{"compound": "Na2SrCaSb2", "space_group": "No. 115", "system": "3 + 3 superlattice", "method": "HSE06", "calculated E_gap [eV]": 2.15}
{"compound": "Al2SbAs", "space_group": "No. 113", "system": "2 + 2 superlattice", "method": "HSE06", "photon energy at which the absorption coefficient reaches 10 μm⁻¹ [eV]": 2.978, "reflectivity R(λ = 589 nm) [%]": 28.25, "refractive index n (λ = 589 nm)": 3.269, "optical constant k at λ = 589 nm": 0.010, "refractive index n (λ = 193 nm)": 1.441, "optical constant k at λ = 193 nm": 2.719}
{"compound": "NbMoS4", "space_group": "No. 160", "system": "1 + 1 superlattice", "method": "r²SCAN+D3(BJ)", "E_form [eV per atom]": -1.16}
{"compound": "TaNbFe2Ni4", "space_group": "No. 123", "system": "1 + 1 superlattice", "method": "PET-OMat-S (machine-learned potential)", "isotropic shear modulus μ (Hill approximation) [GPa]": 100.5, "E_Hill [GPa]": 254.7, "C11 [GPa]": 329.6, "C12 [GPa]": 52.72, "C13 [GPa]": 143.2, "C33 [GPa]": 322.0}